Bi2Se2S (Immm) by r2SCAN with spin–orbit coupling (remark: The undoped crystal's own electrons and holes change the coefficient by 10 μV/K or more up to 10¹⁹ per cm³ at 300 K, up to 10²⁰ at 600 K and up to 10²⁰ at 900 K, and the second set's often at heavier doping and lower temperature too. Those values, of which some even have their sign reversed, hang on the gap, and on giving electrons and holes the same relaxation time. r2SCAN usually makes a gap too narrow. HSE06 gives these bands a gap of 0.10 eV) → intrinsic a-axis conductivity normalised by the relaxation time τ at room temperature 0.15 ×10¹⁸ per Ω m s, intrinsic a-axis conductivity normalised by the relaxation time τ at 600 K 0.98 ×10¹⁸ per Ω m s, intrinsic a-axis conductivity normalised by the relaxation time τ at 900 K 3.2 ×10¹⁸ per Ω m s, intrinsic b-axis conductivity per unit relaxation time (σb/τ) at room temperature 1.7 ×10¹⁸ per Ω m s, intrinsic b-axis conductivity per unit relaxation time (σb/τ) at T = 600 K 8.5 ×10¹⁸ per Ω m s, intrinsic b-axis conductivity per unit relaxation time (σb/τ) at T = 900 K 21 ×10¹⁸ per Ω m s
hexagonal MgTlY (P-62m, no. 189) by HSE06 with spin–orbit coupling → intrinsic a-axis conductivity normalised by the relaxation time τ at room temperature 21 ×10¹⁸ per Ω m s, intrinsic a-axis conductivity normalised by the relaxation time τ at 600 K 22 ×10¹⁸ per Ω m s, intrinsic a-axis conductivity normalised by the relaxation time τ at 900 K 24 ×10¹⁸ per Ω m s, undoped electrical conductivity over relaxation time along the c axis at room temperature 54 ×10¹⁸ per Ω m s, undoped electrical conductivity over relaxation time along the c axis at 600 K 57 ×10¹⁸ per Ω m s, undoped electrical conductivity over relaxation time along the c axis at 900 K 63 ×10¹⁸ per Ω m s